First-principles data

AlB3N4 in Cm
functional: GFN1-xTB (tight binding)
remark: doubtful: it relaxed to a cell whose proportions differ from the given one's by over 8%
me*: 0.44 m_e

ordered Sc0.25In0.25Al0.5N in C2/m
functional: mBJ
me*: 0.71 m_e

C8H6O4S2W in P-1
functional: r²SCAN+D3(BJ)
me*: 3.22 m_e

beta-Y2NCl3, +1.2% uniaxial strain along [010]
functional: DFT (PBEsol)
me*: 1.39 m_e

chalcopyrite-type ZnSiP2, -1.6% biaxial strain in the (001) plane
functional: HSE06 hybrid DFT
me*: 0.31 m_e
observed: unstrained ZnSiP2 (I-42d): electron mass 0.4 m_e (single crystal)

dolomite CaMgC2O6 in R-3, +1.6% uniaxial strain along [11-20], other dimensions held
functional: DFT (PBEsol)
remark: doubtful: two programs disagree under PBEsol
me*: 1.85 m_e

MgTa2O6 in P42/mnm, -4.5% biaxial strain in the (001) plane, other dimensions held
functional: DFT-LDA
remark: doubtful
me*: 1.01 m_e

RbKSrCr2O8 in R3m, +1.5% biaxial strain in the (0001) plane
functional: HLE16
remark: doubtful
me*: 5.22 m_e

C4H12F4O2Se2Pb2 in P-1, at 4.5 GPa
functional: r²SCAN+rVV10
remark: doubtful
me*: 0.98 m_e

CdMnS2 in Cm, +1% biaxial strain in the (100) plane
functional: DFT (PBEsol)
me*: 0.25 m_e

Cd2Zn4SSe5 in Cm
functional: r2SCAN meta-GGA
me*: 0.12 m_e

Pb2SnZr3O9 in P4/mmm, on the lattice of Pb2SnTi3O9
functional: r2SCAN meta-GGA
remark: doubtful
me*: 0.25 m_e

C6H2Br4 in P21/c, on the lattice of C6H2Cl4
functional: rVV10
me*: 1.75 m_e

C5H6IN3O2 in P212121, at 0.5 GPa
functional: r²SCAN+D4+SOC
me*: 6.23 m_e

Li4CaBi2 in R-3m
functional: DFT-LDA
me*: 0.32 m_e

BaLi4Se3 in Cmcm
functional: DFT (PBEsol)
remark: doubtful
me*: 0.59 m_e

Mg2Hf2SnO8 in C2/m
functional: DFT (PBEsol)
me*: 0.43 m_e

LiInGeS4 in I-4
functional: GAM
me*: 0.42 m_e

Cs2Li4Ac2BiSb3 in Cm
functional: r2SCAN meta-GGA
remark: doubtful
me*: 0.46 m_e

zinc-blende Si0.5Ge0.5, +2% uniaxial strain along [001]
functional: r2SCAN meta-GGA
me*: 0.27 m_e

cubic YOH in F-43m
functional: LDA (VWN)
me*: 0.62 m_e

Al8As3Sb5 in R3m
functional: r2SCAN meta-GGA
me*: 0.14 m_e

ordered BeHg0.5Zn0.5Te0.5Se1.5 in Cm
functional: DFT (PBEsol)
me*: 0.11 m_e

ordered Si0.5Ge2.5N4 in Pm, +3.6% shear strain between [001] and [010]
functional: r2SCAN meta-GGA
me*: 0.29 m_e

ordered Hf0.75Zr0.25O2 in Cc
functional: TASK
me*: 1.04 m_e

C10Br8 in P21/c
functional: SOGGA
me*: 1.52 m_e

CS2 in P42/mnm, +2.25% biaxial strain in the (001) plane, other dimensions held
functional: r²SCAN+D3(BJ)
remark: doubtful
me*: 1.51 m_e

K2PdHg2Cl8 in C2/m, -1.5% biaxial strain in the (100) plane
functional: r2SCAN meta-GGA
remark: doubtful
me*: 1.68 m_e

CuBSSe in Cc, +0.8% biaxial strain in the (100) plane
functional: DFT (PBEsol)
me*: 0.43 m_e

LiF5 in I41/amd
functional: DFT (PBEsol)
me*: 0.52 m_e

Bi2GeO5 in Cmc21, +2% biaxial strain in the (100) plane, other dimensions held
functional: DFT (PBEsol)
me*: 0.47 m_e

C12H10Cl2HgN2O4 in P-1, at 1 GPa
functional: HSE06+D3(BJ)
remark: doubtful
me*: 3.46 m_e